With finite-field PBEsol, we obtain for those unreacted Si-H bonds that were held in place (14 per cell) around the step Cl* + H* → HCl(g) (with one atom from each of two neighbouring top atoms that aren't dimerised (SiH-Cl and GeH-H); each site atom also has an outer H) on otherwise H-covered Si(001)-2×1 (2.4 nm² cell) (remark: not checked against measurements; each bond is taken as a local mode) a summed infrared intensity of their stretches (before the step, field normal to the surface) of 165 km/mol.
Calculations on those unreacted O-H bonds that were held in place (5 per cell) around the step O-H* + Ir(EtCp)(cod) → O-Ir(cod)* + EtCpH (cod = 1,5-cyclooctadiene) on α-cristobalite SiO2(101) with 4.9 single silanols per nm² (1.6 nm² cell) with finite-field PBEsol (remark: not checked against measurements; another conformer than in r2SCAN+rVV10; the product may have lower forms; each bond is taken as a local mode) yield a summed infrared intensity of their stretches (after the step, field normal to the surface) of 25 km/mol.